Calculated properties

Calculations on a Si atom (in C3H10NSi; bonded to N and 3 C) of reacted SiMe3(NHSiMe3) (split into C3H9Si (on O) and C3H10NSi (on Zr)) on pristine (-111) facet of m-ZrO2 (coverage = 0.75/nm2) with PBEsol ΔSCF on r2SCAN+rVV10 geometries (remark: not checked against measurements; other products may be lower) yield a core-level Si 2p3/2 binding-energy shift (relative to Si bonded to N and 3 C in gaseous SiMe3(NHSiMe3)) of -0.65 eV. With PBEsol ΔSCF on r2SCAN+rVV10 geometries, we obtain for a Si atom (bonded to 4 Cl, and to O of the surface) of intact adsorbed SiCl4 on amorphous Al2O3 surface at a coverage of 7.2 OH per nm² (coverage = 0.90/nm2) (remark: not checked against measurements; one small patch, and a learned potential made the glass; the surface is metastable, as it has a lower form; a bond of the surface opens) a Si 2p3/2 core-level shift with respect to Si bound to 4 Cl atoms in gaseous SiCl4 of -1.62 eV. Calculations on a Si atom (in Cl2H2NSi; bonded to N and 2 Cl, and to O of the surface) of the adsorbed product of the step O-SiCl3* + NH3 → O-SiCl2(NH2)* + HCl (earlier: SiCl4 binds at O-H and loses Cl as HCl) on low-cristobalite SiO2 (101) facet terminated by single silanols at 4.9/nm² (coverage = 0.61/nm2) with HSE06 ΔSCF on r2SCAN+rVV10 geometries (remark: not checked against measurements; the product may have lower forms) yield a Si 2p3/2 core-level shift with respect to Si bound to 4 Cl atoms in gaseous SiCl4 of -1.24 eV. With RPBE ΔSCF on r2SCAN+rVV10 geometries, we obtain for a Si atom (in C3H9Si; bonded to 3 C, and to N of the surface) of the adsorbed product of the step SiMe3(NMe2) → SiMe3* + NMe2* on pristine TiN (100) facet (coverage = 0.86/nm2) (remark: not checked against measurements; the product may have lower forms; the hole is probably overscreened in this small cell) a core-level Si 2p3/2 binding-energy shift (relative to Si bonded to N and 3 C in gaseous SiMe3(NMe2), after adding the adsorbate-free surface's work function) of -1.60 eV. Calculations on a Si atom (in C3H9Si; bonded to 3 C, and to O of the surface) of the adsorbed product of the step O-H* + SiMe3(NMe2) → O-SiMe3* + HNMe2 on hydroxylated rutile SnO2(110), with 4.7 terminal OH and 4.7 bridging OH per nm² (coverage = 0.78/nm2) with r2SCAN ΔSCF on r2SCAN+rVV10 geometries (remark: not checked against measurements; the product may have lower forms) yield a Si 2p3/2 CLS (reference: Si bonded to N and 3 C in SiMe3(NMe2) vapor) of -0.37 eV, an initial-state part of the Si 2p3/2 shift (relative to Si bonded to N and 3 C in gaseous SiMe3(NMe2)) of 0.48 eV and a final-state (screening) part of the Si 2p3/2 shift (relative to Si bonded to N and 3 C in gaseous SiMe3(NMe2)) of -0.85 eV. Calculations on a Si atom (bonded to H and 3 Cl, and to N of the surface) of intact adsorbed SiHCl3 on amorphous Si3N4 slab terminated by NH2 (4.3 nm⁻²) and NH (4.3 nm⁻²) (coverage = 0.86/nm2) with HSE06 ΔSCF on r2SCAN+rVV10 geometries (remark: not checked against measurements; one small patch, and a learned potential made the glass; the surface is metastable, as it has a lower form) yield a Si 2p3/2 core-electron binding energy shift (ΔCEBE) from Si attached to H and 3 Cl in gaseous SiHCl3 of -2.65 eV. Calculations on a Si atom (in SiH3; bonded to 3 H, and to Si of the surface) of reacted SiH4 (split into SiH3 (on Si) and H (on Si)) on Si(100)-p(2×2) (clean, buckled dimers) (coverage = 0.85/nm2) with PBEsol ΔSCF on r2SCAN+rVV10 geometries (remark: not checked against measurements; other products may be lower) yield a Si 2p3/2 core-level shift with respect to Si bound to 4 H atoms in gaseous SiH4 of -1.90 eV. Calculations on a Si atom (in SiH3; bonded to 3 H, and to Co of the surface) of reacted SiH4 (split into SiH3 (on Co) and H (on Co and Si)) on clean CoSi2(111) surface with Si–Co–Si trilayer termination (coverage = 0.91/nm2) with r2SCAN ΔSCF on r2SCAN+rVV10 geometries (remark: not checked against measurements; other products may be lower) yield a ΔBE(Si 2p3/2) vs. Si bonded to 4 H in gas-phase SiH4, after adding the work function Φ of the adsorbate-free surface of -2.69 eV, an initial-state contribution to ΔCEBE(Si 2p3/2) w.r.t. Si bonded to 4 H in an isolated SiH4 molecule, with the work function φ of the adsorbate-free slab added of 0.50 eV and a Si 2p3/2 binding-energy shift due to final-state effects, relative to silicon bonded to 4 hydrogen atoms in gaseous SiH4, after adding the work function of the surface without adsorbates of -3.19 eV.